DFT results

HSE06 on r2SCAN geometries run on low-density amorphous InGaZnO₄ (4.75 g/cm³), O atom (bonded to 4 In at 2.08 to 2.56 Å), defect-free quenched configuration #1 (remark: such values missed their lab check; a learned potential made the glass) finished: nuclear quadrupole coupling constant C_Q of ¹⁷O = 2.35 MHz